First-principles data

Formula	Space group	Case	Method	Remark	Result
lead tin sulfide (Pb3Sn2S5)	C2/m	-	r2SCAN meta-GGA	-	length of lattice vector a 13.89 angstrom; cell parameter along the b axis 4.183 angstrom; c-axis length 10.26 angstrom
magnesium cadmium zinc selenide (MgCdZn2Se4)	Cm	-	DFT (PBEsol)	-	formation energy -0.8 eV/atom
titanium molybdenum nitride (TiMoN2)	P-3m1	(10-10) face, 9.8 Å thick film	DFT-LDA	-	surface energy 2.4 J/m2
chromium vanadium oxide (CrVO3)	R3c	-	r2SCAN+rVV10	not the ground state	atomic volume 10 Å³/atom
tin zinc selenide (SnZnSe2)	R3m	neutral antisite tin on the selenium sublattice (next to 3 Sn), 28-atom cell, chemical potentials of the pure elements	PET-MAD-S 1.6+D3(BJ) (machine-learned potential)	-	defect formation enthalpy ΔHf 1.9 eV
ordered Ga0.2Al0.8P	Cm	neutral copper at an interstitial site, 30-atom cell, chemical potentials of the pure elements	DFT-LDA	doubtful: it includes the strain energy of another functional's geometry	defect formation enthalpy ΔHf 1.6 eV
beta-ruthenium tetraphosphide	P-1	cobalt-on-ruthenium substitution (site 1 of 2), sublattice concentration 1/6	DFT (PBEsol)	-	length of lattice vector a 4.696 angstrom; cell parameter along the b axis 7.058 angstrom; c-axis length 7.489 angstrom; average distance from the dopant site to its 6 nearest neighbors 2.297 angstrom; relative change in volume per atom -1.130 %
barium cobalt arsenide (BaCo2As2)	I4/mmm	(101) face, 11.0 Å thick film	DFT (PBE)	doubtful	maximum site-projected spin moment 0.000 μ_B
Ir-Cu compound IrCu5	C2/m	(100) face, 12.5 Å thick film	r2SCAN meta-GGA	-	surface energy 1.7 J/m2
In2NP(11-20)	R3m	5.7 Å thick film	DFT (PBEsol)	-	valence band maximum below the vacuum level 5.0 eV
Ge2CrMoTe6	-	sheet	SevenNet-0 (machine-learned potential)	doubtful: the cell and its end members may not have kept one structure	enthalpy of mixing from the two-dimensional end members GeCrTe3 and GeMoTe3 of the same structure type 6.507 meV per atom
NiSi (nickel monosilicide)	Pmmn	(010) face, 6.5 Å thick film	r2SCAN meta-GGA	-	surface energy 1.8 J/m2